DFT results

VPd₂Au intermetallic (space group No. 69) / PET-OMat-S (machine-learned potential) / Voigt–Reuss–Hill shear modulus 68.23 GPa / E_Hill 178.9 GPa / largest normal-mode wavenumber at the simulation cell's Brillouin-zone center 209.4 1/cm / Poisson's ratio (Voigt–Reuss–Hill average) 0.311 / polycrystalline P-wave velocity 4.473 km/s / polycrystalline shear wave velocity 2.342 km/s
yttrium ruthenium indium carbide YRu₂In₂C (space group No. 123) / r2SCAN+SOC / average volume per atom 17.6 Å³ per atom